Computed values

Al-doped wurtzite CdSe (P6₃mc) with 6.25% of the Cd sites replaced by Al (1.1×10²¹ cm⁻³), periodic array of neutral dopants, at the undoped r2SCAN+rVV10 lattice, no spin-orbit coupling / LAK on r²SCAN geometries (remark: the same calculation in HSE06 missed its lab check) / calculated change in the band gap (undoped host with as many electrons in jellium): -0.008 eV / rise of the absorption edge (undoped host with as many electrons in jellium): 1.495 eV / optical effective mass (undoped host with as many electrons in jellium): 0.472 m_e / unscreened plasma energy (undoped host with as many electrons in jellium): 1.79 eV
NiF2(110), reaction Ni* + 2 F* + HCOOH(g) → Ni vacancy + NiF(HCOO)(g) + HF(g) at a top Ni atom (originally bonded to 5 F), 1.20 nm² cell / RPBE//r²SCAN+rVV10 (remark: r2SCAN+rVV10 missed its lab check on which materials etch) / overall reaction energy per atom removed: 2.66 eV
amorphous In-Ga-Zn-O (In:Ga:Zn = 2:1:2), O atom (neighbours Ga at 1.81 Å (which has 4 O), Zn at 2.01 Å (3 O), In at 2.43 Å (6 O), In at 2.51 Å (6 O); 3.15 Å from the defect) at an O vacancy (charge 0; the missing O was bonded to 3 In and 1 Zn; nearest metals In at 1.7 Å, Zn at 1.8 Å, In at 2.1 Å, In at 2.6 Å and Zn at 3.5 Å), 1 eV broadening, energy scale calibrated to ZnO's measured peak / LAK with a full core hole on r²SCAN geometries (remark: not checked against measurements; a learned potential made the glass) / peak cross-section of the O K-edge absorption (1st of 2 peaks): 1.04 Mb / peak cross-section of the O K-edge absorption (2nd of 2 peaks): 0.62 Mb
bilayer of HfSSe (Se-Hf-S from the bottom) on GaSe in AbbA AbC stacking, sites lettered from the bottom, anions in capitals, strained to a common lattice / rev-vdW-DF2 (remark: not checked against measurements) / electrostatic potential step (vacuum above minus below): -67.3 mV